Calculations on gaseous IrH(PF3)2 (name: hydridobis(trifluorophosphine)iridium) with G0W0@ωB97X-D3(BJ)//ωB97X-D3(BJ) (remark: not checked against measurements) yield a binding energy of occupied level 7 (counted from the highest, with levels of like energy grouped) of 15.8 eV, a binding energy of occupied level 8 (counted from the highest, with levels of like energy grouped) of 16.3 eV, a binding energy of occupied level 9 (counted from the highest, with levels of like energy grouped) of 17.4 eV, a binding energy of occupied level 10 (counted from the highest, with levels of like energy grouped) of 18.6 eV, a binding energy of occupied level 11 (counted from the highest, with levels of like energy grouped) of 18.8 eV and a binding energy of occupied level 12 (counted from the highest, with levels of like energy grouped) of 19.4 eV.
Calculations on gaseous GeEtCl3 (name: trichloro(ethyl)germane) with G0W0@ωB97X-D3(BJ)//ωB97X-D3(BJ) yield a binding energy of occupied level 7 (counted from the highest, with levels of like energy grouped) of 14.2 eV, a binding energy of occupied level 8 (counted from the highest, with levels of like energy grouped) of 14.4 eV, a binding energy of occupied level 9 (counted from the highest, with levels of like energy grouped) of 15.5 eV, a binding energy of occupied level 10 (counted from the highest, with levels of like energy grouped) of 16.4 eV and a binding energy of occupied level 11 (counted from the highest, with levels of like energy grouped) of 17.9 eV.
Calculations on gaseous Zr(O)H (name: hydridooxozirconium) with G0W0@ωB97X-D3(BJ)//ωB97X-D3(BJ) (remark: not checked against measurements) yield a binding energy of occupied level 7 (counted from the highest, with levels of like energy grouped) of 37.7 eV.
Calculations on gaseous CrOCl4 (name: tetrachlorooxochromium) with G0W0@ωB97X-D3(BJ)//ωB97X-D3(BJ) (remark: not checked against measurements; spin-contaminated) yield a binding energy of occupied level 7 (counted from the highest, with levels of like energy grouped) of 12.3 eV, a binding energy of occupied level 8 (counted from the highest, with levels of like energy grouped) of 12.5 eV, a binding energy of occupied level 9 (counted from the highest, with levels of like energy grouped) of 12.5 eV, a binding energy of occupied level 10 (counted from the highest, with levels of like energy grouped) of 13.4 eV, a binding energy of occupied level 11 (counted from the highest, with levels of like energy grouped) of 13.5 eV and a binding energy of occupied level 12 (counted from the highest, with levels of like energy grouped) of 13.5 eV.
Calculations on gaseous Cu(OH)2 (name: dihydroxocopper) with G0W0@ωB97X-D3(BJ)//ωB97X-D3(BJ) (remark: not checked against measurements) yield a binding energy of occupied level 7 (counted from the highest, with levels of like energy grouped) of 12.2 eV, a binding energy of occupied level 8 (counted from the highest, with levels of like energy grouped) of 12.6 eV, a binding energy of occupied level 9 (counted from the highest, with levels of like energy grouped) of 13.1 eV, a binding energy of occupied level 10 (counted from the highest, with levels of like energy grouped) of 13.7 eV, a binding energy of occupied level 11 (counted from the highest, with levels of like energy grouped) of 14.2 eV and a binding energy of occupied level 12 (counted from the highest, with levels of like energy grouped) of 14.6 eV.
Calculations on gaseous Mo(CO)4(OH2) (name: aquatetracarbonylmolybdenum) with G0W0@ωB97X-D3(BJ)//ωB97X-D3(BJ) (remark: not checked against measurements) yield a binding energy of occupied level 7 (counted from the highest, with levels of like energy grouped) of 14.7 eV, a binding energy of occupied level 8 (counted from the highest, with levels of like energy grouped) of 14.9 eV, a binding energy of occupied level 9 (counted from the highest, with levels of like energy grouped) of 15.4 eV, a binding energy of occupied level 10 (counted from the highest, with levels of like energy grouped) of 17.4 eV, a binding energy of occupied level 11 (counted from the highest, with levels of like energy grouped) of 17.7 eV and a binding energy of occupied level 12 (counted from the highest, with levels of like energy grouped) of 18.3 eV.
Calculations on gaseous Si(NC4H8) (name: (pyrrolidino)silicon) with G0W0@ωB97X-D3(BJ)//ωB97X-D3(BJ) (remark: not checked against measurements) yield a binding energy of occupied level 7 (counted from the highest, with levels of like energy grouped) of 13.6 eV, a binding energy of occupied level 8 (counted from the highest, with levels of like energy grouped) of 13.7 eV, a binding energy of occupied level 9 (counted from the highest, with levels of like energy grouped) of 14.7 eV, a binding energy of occupied level 10 (counted from the highest, with levels of like energy grouped) of 15.3 eV, a binding energy of occupied level 11 (counted from the highest, with levels of like energy grouped) of 16.7 eV and a binding energy of occupied level 12 (counted from the highest, with levels of like energy grouped) of 17.5 eV.
Calculations on gaseous Ru(acac)2(CO)2 (name: bis(acetylacetonato)dicarbonylruthenium) with G0W0@ωB97X-D3(BJ)//ωB97X-D3(BJ) (remark: not checked against measurements) yield a binding energy of occupied level 7 (counted from the highest, with levels of like energy grouped) of 10.9 eV, a binding energy of occupied level 8 (counted from the highest, with levels of like energy grouped) of 11.1 eV, a binding energy of occupied level 9 (counted from the highest, with levels of like energy grouped) of 12.2 eV, a binding energy of occupied level 10 (counted from the highest, with levels of like energy grouped) of 12.6 eV, a binding energy of occupied level 11 (counted from the highest, with levels of like energy grouped) of 12.6 eV and a binding energy of occupied level 12 (counted from the highest, with levels of like energy grouped) of 13.1 eV.
Calculations on gaseous Ti(NH2)2 (name: diamidotitanium) with G0W0@ωB97X-D3(BJ)//ωB97X-D3(BJ) (remark: not checked against measurements) yield a binding energy of occupied level 7 (counted from the highest, with levels of like energy grouped) of 15.6 eV and a binding energy of occupied level 8 (counted from the highest, with levels of like energy grouped) of 25.2 eV.
With G0W0@ωB97X-D3(BJ)//ωB97X-D3(BJ), we obtain for gaseous Al(iPr)Cl (name: chloro(isopropyl)aluminium) (remark: not checked against measurements) a binding energy of occupied level 7 (counted from the highest, with levels of like energy grouped) of 13.6 eV, a binding energy of occupied level 8 (counted from the highest, with levels of like energy grouped) of 13.9 eV, a binding energy of occupied level 9 (counted from the highest, with levels of like energy grouped) of 13.9 eV, a binding energy of occupied level 10 (counted from the highest, with levels of like energy grouped) of 14.3 eV, a binding energy of occupied level 11 (counted from the highest, with levels of like energy grouped) of 15.4 eV and a binding energy of occupied level 12 (counted from the highest, with levels of like energy grouped) of 15.8 eV.
With G0W0@ωB97X-D3(BJ)//ωB97X-D3(BJ), we obtain for gaseous PH2(vinyl) (name: vinylphosphine) a binding energy of occupied level 7 (counted from the highest, with levels of like energy grouped) of 18.6 eV.
With G0W0@ωB97X-D3(BJ)//ωB97X-D3(BJ), we obtain for gaseous Cr(CO)5(CNMe) (name: pentacarbonyl(methyl isocyanide)chromium) (remark: not checked against measurements) a binding energy of occupied level 7 (counted from the highest, with levels of like energy grouped) of 15.1 eV, a binding energy of occupied level 8 (counted from the highest, with levels of like energy grouped) of 15.6 eV, a binding energy of occupied level 9 (counted from the highest, with levels of like energy grouped) of 16.4 eV, a binding energy of occupied level 10 (counted from the highest, with levels of like energy grouped) of 16.8 eV, a binding energy of occupied level 11 (counted from the highest, with levels of like energy grouped) of 18.3 eV and a binding energy of occupied level 12 (counted from the highest, with levels of like energy grouped) of 18.9 eV.